Calculated properties

* BaCrOF4 (Fdd2): PBE+U computed Eg sampled on the k-grid (possibly larger than the full-zone gap, set to 0 when less than 0.1 eV) 1.07 eV
* Pb2SnNb3O9 (lead tin niobium oxide) (P-3m1): optB88-vdW density of states within about 0.4 eV of the Fermi energy 0.368 states/eV per atom
* Mn (manganese) (Fm-3m): PBE (remark: doubtful) crystallographic density Dx 8.440 g/cm^3, mean nearest-neighbour distance 2.482 angstrom, a-axis length 3.510 angstrom, avg. NN distance at the Mn site (12 neighbors) 2.482 angstrom; vs lab value: Mn (I-43m): density = 7.43 g/cm³
* YScAl2N4 (Pmm2), -1.5% uniaxial strain along [100]: PBEsol atomic volume 10.6 A^3/atom
* fcc nickel: PBEsol density of states within about 0.2 eV of the Fermi energy 1.627 states/eV per atom, Fermi velocity averaged over the Fermi surface 2.935 10⁵ m/s, DOS spin polarization near EF -79.38 %, Hill-averaged shear modulus GH 111.1 GPa, aggregate Young's modulus Y (VRH) 286.8 GPa, c11 320.3 GPa; vs lab value: shear modulus = 76 GPa (fcc), Young's modulus = 207 GPa (fcc, average), C11 = 250 GPa (rounded values)
* LiH (lithium hydride) (Fm-3m): PBE+D3(BJ) computed lowest direct bandgap 2.902 eV
* GaP (R-3m): PBE (remark: doubtful) mean high-frequency relative permittivity 12.63, long-wavelength refractive index n∞ averaged over polarisation directions 3.553; vs lab value: GaP (F-43m): refractive index = 3.31 (typical value); GaP (zincblende, F-43m): electronic permittivity = 9.11 (300 K, derived from refractive index data)
* ScIn3O6 (scandium indium oxide) (R3): LDA c33 231.8 GPa, c44 69.94 GPa, Hill-averaged Poisson ratio 0.333, polycrystalline P-wave velocity 6.484 km s⁻¹, transverse sound velocity vt of the polycrystalline aggregate 3.248 km s⁻¹, elastic Debye temperature θD 471.6 K
* ordered SnS0.5Se1.5, freestanding sheet: r²SCAN (remark: doubtful: the cells may differ in a second way, such as a distortion that only some of them made, so their differences needn't come from the stated change) E_vac − E_CBM 5.33 eV
* bcc scandium: WC density of states within about 0.4 eV of the Fermi energy 2.225 states/eV per atom
* Pb3Ge5 (lead germanide) (P3m1): r²SCAN density of states within about 0.2 eV of the Fermi energy 0.286 states/eV per atom
* Hg2CdTe3 (mercury cadmium telluride) (Imm2): PBE formation energy -0.26 eV atom⁻¹